DFT results

Q: What does HSE06 give for Hf at the Al position adjacent to Hf at the Al position (Hf_{Al}–Hf_{Al}) in aluminium nitride (AlN) (charge +1, spin 1/2, about Cs symmetry, nucleus: Al with 4 N at 1.88 to 1.90 Å, 5.34 Å from the atom with the most spin) (remark: the isotropic part lacks core polarization)?
A: The ²⁷Al principal hyperfine constant Aii (smallest in magnitude) is 11.3 MHz, the intermediate-magnitude principal value of the ²⁷Al hyperfine tensor is 11.3 MHz and the largest-magnitude principal component of A(²⁷Al) is 13.5 MHz.